Calculated properties

- La2NiGaSb4 [P-4m2]: PET-OMat-S (machine-learned potential) volume 25.5 Å^3/atom
- EuPbS2 [R-3m, #166], same cell size and shape as YbPbS2: PBEsol magnetic moment 1.75 μB/atom
- ZrNbGe2S8 [Immm, #71]: PBEsol D(E) averaged from about 0.4 eV below to about 0.4 eV above EF 0.282 states/eV per atom
- SnO2 [P3_121, #152]: PBE formation energy -1.25 eV per atom [experiment: SnO2 (cassiterite, P42/mnm): formation enthalpy = -2.01 eV/atom (298 K)]
- C3Si [P-4m2, #115]: RPBE static dielectric constant ε0 8.8
- Bi5SbS9, 2D sheet: HSE03 electron affinity 5.22 eV
- Ti2VCN2 [C2/m, #12], ordered C2/m structure: GFN1-xTB (tight binding) B0 236 GPa
- InCo3BiS2 [R-3m, #166], +3% equibiaxial strain in (0001): revTPSS magnetic moment 0.14 μB/atom